| crystal | space group | functional | result |
|---|---|---|---|
| Pm(SeO3)Cl | Pnma | r2SCAN shifted to the HSE06 gap | refractive index along the a axis at 589 nm 1.76; n (E ∥ b, λ = 589 nm) 1.80; refractive index nc at 589 nm 1.86 |
| RbAgTeCl₆ | P312 | r2SCAN shifted to the HSE06 gap + spin-orbit coupling | refractive index for 589 nm light polarised normal to the c axis 2.03; refractive index nc at 589 nm 1.96 |